Calculations on monoclinic ordered Zr0.75Ti0.25SSe (Cm, No. 8) with HISS yield a calculated band gap of 1.32 eV.

With PBEsol, we obtain for the (10-10) hexagonal scandium silver telluride Sc6AgTe2 surface (P-62m, No. 189) (13.5-Å-thick slab) a surface energy of 1.07 J/m².

Calculations on Ga substituting for Zn (site 6 of 6) in ZnO (P3m1) (1 in 18) with r2SCAN yield a substitution energy of -0.04 eV.

With r2SCAN, we obtain for the (100) tetragonal PoGa2Se4 surface (I4/m, No. 87) (7.5-Å-thick slab) an electron affinity of 4.19 eV.

With r2SCAN, we obtain for a nanosheet of monoclinic manganese nickel sulfide MnNiS4 (C2/m, No. 12) (1 monolayer) a magnetic moment of 0.50 μB per atom.

With PET-OMAD-S (machine-learned potential), we obtain for monoclinic Zn-In-Ga compound ZnInGa (C2/m, No. 12) a volume of 19.4 Å³ per atom.

With HISS, we obtain for Ca substituting for Sr in BaSr2Sc2O6 (I4/mmm) (1 in 6) a calculated widest gap near the Fermi level of 3.956 eV and a calculated gap between filled and empty levels of 3.956 eV.

With r2SCAN, we obtain for the (010) orthorhombic barium ruthenium germanide BaRu2Ge2 surface (Fddd, No. 70) (7.9-Å-thick slab) a mean distance to the nearest neighbour of 2.579 Å, a distance between the film's outermost nuclei of 6.479 Å and a shortest distance between two atoms of 2.353 Å.

With optPBE-vdW, we obtain for tetragonal Pd-Zn-In compound Pd2ZnIn2 (P4/mbm, No. 127) a density of states within about 0.2 eV of the Fermi level of 0.252 states/eV per atom.

With BEEF-vdW, we obtain for monoclinic Ni2Ac4Mg2O11N (Pm, No. 6) (close dopant pair) (remark: doubtful: it includes the strain energy of another functional's geometry) an interaction energy of the pair (negative for attraction) of -2.524 eV.

Calculations on O substituting for F in CuRhF6 (P-31c) (8.33% O) with r2SCAN (remark: doubtful: the cells may differ in a second way, such as a distortion that only some of them made, so their differences needn't come from the stated change) yield a lattice constant a of 4.843 Å, a lattice constant c of 9.153 Å, a mean distance from the doped site to its 2 nearest neighbours of 1.821 Å and a change in volume per atom of 2.964 %.

Calculations on a neutral Pd self-interstitial in monoclinic palladium zirconium molybdenum selenide PdZrMoSe6 (Cm, No. 8) (27-atom supercell, elemental reference states) with r2SCAN+rVV10 yield a formation energy of -0.10 eV.

Calculations on monoclinic BiLaO2Se (P21/m, No. 11) with r2SCAN yield an electron effective mass of 0.83 electron masses.

Calculations on a (001)-oriented film of Au-Ag-In compound AuAgIn (~9 Å thick, outermost Au replaced by Cu) with r2SCAN (remark: doubtful) yield a work function of 4.28 eV.

With LDA, we obtain for the (100) tetragonal thallium indium fluoride TlInF3 surface (I4/mmm, No. 139) (8.6-Å-thick slab) (remark: doubtful: it includes the strain energy of another functional's geometry) a surface energy of 0.37 J/m².

With PBEsol, we obtain for tetragonal Nb-Rh-Pt-Zn compound NbRhPtZn (I-4m2, No. 119) a density of states within about 0.4 eV of the Fermi level of 0.477 states/eV per atom.